DFT results

With PET-OMAD-S (machine-learned potential), we obtain for a neutral interstitial H atom in HfYSb [P4/nmm, no. 129] (24-atom supercell, referenced to the pure elements) a formation enthalpy of -0.6 eV.
With r²SCAN, we obtain for neutral antisite P on the Fe sublattice in IrFeCaP2 [I-4m2, no. 119] (25-atom supercell, referenced to the pure elements) a formation enthalpy of 2.6 eV.